DFT results

When B incorporated on the C sublattice (B_C) (site 3 of 3) in rhombohedral TaNbW2C3 in R3m (1 in 12) is calculated with SOGGA (remark: doubtful: it includes the strain energy of another functional's geometry), the ΔE_sub is -0.31 eV.
When the (110) surface of Mg2SSe in I-42d (6.1 Å film) is calculated with DFT-HSE06, the mean nearest-neighbour distance is 2.416 Å, the film thickness (nucleus to nucleus) is 4.494 Å and the minimum atomic pair distance r_min is 2.358 Å.
We ran PET-OMat-S (machine-learned potential) on the neutral H interstitial (H_i) in triclinic ordered TiV4Ge0.5Si2.5 in P1 (32-atom cell, from the pure elements) and found that its ΔE_f is -0.29 eV.
We ran DFT-HSE06 on the neutral Pt self-interstitial (Pt_i) in monoclinic Ba2CaPt7B2 in C2/m (36-atom cell) and found that its DOS within ~0.4 eV of E_F is 0.205 states/eV per atom.
We ran DFT-r2SCAN on Au incorporated on the Ag sublattice (Au_Ag) (next to 5 Ag and 7 Pt) in monoclinic Pt7Ag5 in P2/m (1 in 10) and found that its DOS within ~0.4 eV of E_F is 0.790 states/eV per atom.
When a (010) slab of monoclinic Ga2SSe2 in Cm (5.6 Å film) is calculated with PET-OMat-S+D3(BJ) (machine-learned potential), the surface energy is 0.56 J/m2.
When cubic Mn2IrSi in F-43m is calculated with DFT (LDA), the theoretical bandgap energy is 0.00 eV.
When triclinic Fe2Sn13 in P-1 is calculated with DFT-PBEsol, the bulk elastic modulus is 60 GPa.
When a (001) slab of orthorhombic Ba3SiO in Pnma (7.4 Å film) is calculated with DFT-HSE06, the surface energy is 0.36 J/m2.
As measured, undoped SiC (4H, P63mc) has a band gap of 3.26 eV (300 K). We ran DFT-HSE06 on Ag incorporated on the Si sublattice (Ag_Si) (site 1 of 2) in 4H-SiC (1 in 16) (remark: doubtful) and found that its theoretical widest DOS gap near the Fermi level E_F is 1.219 eV, its total spin magnetic moment of the cell is 0.500 μB and its largest atomic spin magnetic moment is 0.143 μB.
When trigonal Y2HfN3 in P-3m1 is calculated with HISS, the DOS within ~0.4 eV of E_F is 0.151 states/eV per atom.
When a neutral Al antisite on the Cu site (Al_Cu) (next to 3 Al and 9 Cu) in trigonal Ag3Cu2Al3 in P3m1 (32-atom cell, from the pure elements) is calculated with DFT (LDA) (remark: doubtful: it includes the strain energy of another functional's geometry), the ΔE_f is -0.49 eV.
We ran DFT-HSE06 on a (100) slab of orthorhombic BaMg2Ga6 in Immm (6.5 Å film) and found that its work function Φ is 3.68 eV.
We ran DFT-PBEsol on a (010) slab of orthorhombic SrZrSe3 in Pnma (7.9 Å film) and found that its electron affinity χ is 4.14 eV.
We ran DFT-HSE06 on Zr5AgIn4 in P4/mmm and found that its theoretical bandgap energy is 0.00 eV.
We ran r²SCAN+rVV10 on Fe incorporated on the Ge sublattice (Fe_Ge) in tetragonal MoGe2 (1 in 18) and found that its DOS within ~0.4 eV of E_F is 0.279 states/eV per atom, its degree of spin polarisation around E_F is 2.75 %, its total spin magnetic moment of the cell is 4.616 μB and its largest atomic spin magnetic moment is 3.343 μB.
We ran HISS on a (110) slab of tetragonal Nb5Cr4Al in P4/mmm (8.8 Å film) and found that its DOS within ~0.2 eV of E_F is 0.518 states/eV per atom.
We ran r²SCAN-L on the neutral C interstitial (C_i) in monoclinic Pd5AuIn6 in P2/m (24-atom cell, from the pure elements) (remark: doubtful: it includes the strain energy of another functional's geometry) and found that its ΔE_f is 3.92 eV.
When orthorhombic ordered HfSTe0.5Se0.5 in Imm2 is calculated with DFT-r2SCAN, the DOS within ~0.4 eV of E_F is 0.067 states/eV per atom.
When a (100) slab of monoclinic KBiO2 in C2/c (6.4 Å film) is calculated with DFT-PBEsol, the ionization energy is 5.03 eV.
When orthorhombic RuCo2Pt2Al5 in Amm2 is calculated with DFT-r2SCAN, the DOS within ~0.4 eV of E_F is 0.339 states/eV per atom.
We ran SOGGA on trigonal Ba3ScTi2O9 in P-3m1 and found that its DOS within ~0.4 eV of E_F is 0.522 states/eV per atom, its degree of spin polarisation around E_F is -22.64 % and its largest atomic spin magnetic moment is 0.136 μB.
When ZrCr6P4 in P-6m2 is calculated with PBEsol+DMFT, the long-time d-shell moment in the paramagnet (maximum over sites) is 0.713 μB, the maximum equal-time d-shell moment is 2.072 μB and the quasiparticle mass enhancement 1/Z is 1.576.
When V4ZnC2S in P-6m2 is calculated with PET-MAD-S 1.6 (machine-learned potential), the bulk elastic modulus is 149 GPa.